{"compound": "ScAsSe", "space_group": "Pnma", "system": "(001) surface, 9.0 Å film", "method": "HISS", "electron affinity (EA) [eV]": 4.33}
{"compound": "Ga3In2AsSb4(11-20) surface", "space_group": "R3m", "system": "4.4 Å slab", "method": "r²SCAN+D3(BJ)", "ionisation energy [eV]": 5.10}
{"compound": "Al2RhNb", "space_group": "Cmmm", "method": "PBEsol+DMFT", "maximum long-time d-shell magnetic moment in the paramagnetic phase [μB]": 0.083, "maximum short-time (τ = 0) d-shell moment [μB]": 1.713, "quasiparticle mass enhancement": 1.092}
{"compound": "Cu3Ni", "space_group": "P4/mmm", "method": "WC", "DOS near E_F (about ±0.4 eV) [states/eV per atom]": 0.766}
{"compound": "Al4Co2Ir(0001) surface", "space_group": "R-3m", "system": "6.5 Å slab", "method": "HSE12s", "calculated band gap [eV]": 0.00}
{"compound": "Rh2UGe2(100) surface", "space_group": "P4/nmm", "system": "8.3 Å slab", "method": "rVV10", "remark": "not the ground state", "calculated band gap [eV]": 0.00, "measured": "bulk Rh2UGe2 (phase not stated): band gap 0 eV (a metal, no gap)"}
{"compound": "RuNb5", "space_group": "Cmmm", "method": "DFT-r2SCAN", "remark": "doubtful: two programs disagree under PBEsol", "refractive index at a wavelength of 589 nm": 3.320}
{"compound": "cobalt phosphosulfide (CoPS)", "space_group": "Pmn21", "method": "DFT-HSE06", "calculated band gap [eV]": 1.14, "measured": "CoPS (pyrite-type derivative, tetragonal): band gap 0.4 eV (298 K)"}
{"compound": "Rh3IrCa2", "space_group": "R-3m", "system": "neutral Rh-site vacancy (VRh), 24-atom simulation cell, with respect to the elemental phases", "method": "SevenNet-l3i5 (machine-learned potential)", "defect formation enthalpy ΔH_f [eV]": 1.52}
{"compound": "AlB2-type scandium diboride", "system": "Lu-for-Sc substitution (LuSc), 1 out of 18", "method": "DFT-r2SCAN", "substitution energy E_sub [eV]": 0.53}
{"compound": "Zr2TiS6", "space_group": "P-3m1", "system": "neutral Zr vacancy, 36-atom cell, from the pure elements", "method": "PET-OMat-S (machine-learned potential)", "remark": "doubtful: it includes the strain energy of another functional's geometry", "defect formation enthalpy ΔH_f [eV]": 8.87}
{"compound": "Sc2CrH6", "space_group": "Fm-3m", "method": "DFT-PBEsol", "bulk modulus B [GPa]": 112}